First-principles data

A Ga atom (neighbours O at 1.85, 1.92, 1.92, 1.94 and 2.02 Å; nearest metal Ga at 2.88 Å; 4.95 Å from the defect) at an O vacancy with one H 2.3 Å away (charge 0; as H on metal; the missing O was bonded to 3 Ga; the metals nearest to the vacant site are Ga at 1.8 Å, Ga at 2.0 Å, Ga at 2.2 Å, Ga at 3.1 Å and Zn at 3.4 Å) in amorphous Ga-Zn-O with Ga:Zn = 5:1 was studied in HSE06 on r2SCAN geometries (remark: not checked against measurements; a learned potential made the glass; this method's Ga and In couplings were 30 to 70% too small in two measured radicals; the isotropic part lacks core polarization; this form is never the stable one in HSE06), where its ⁶⁹Ga isotropic HFC constant equals 55.0 MHz, its smallest-magnitude principal value of the ⁶⁹Ga hyperfine tensor equals 53.2 MHz, its principal ⁶⁹Ga HFCC (middle in magnitude) equals 53.4 MHz and its principal ⁶⁹Ga hyperfine coupling constant of largest magnitude equals 58.6 MHz.